## V3Si2O8 (10-2) surface (P21/c, #14)
r2SCAN+rVV10 results
E_surf: 1.23 J m⁻²

## ScNb2Al4 (I4/mmm), (110) surface
DFT (PBEsol) results
E_surf: 1.92 J m⁻²

## HfVO4 (P2/c)
HSE06 hybrid DFT results
calculated electronic band gap: 2.77 eV

## Gd2W2O9 (P21/c, #14)
HSE06 hybrid DFT results
calculated electronic band gap: 4.74 eV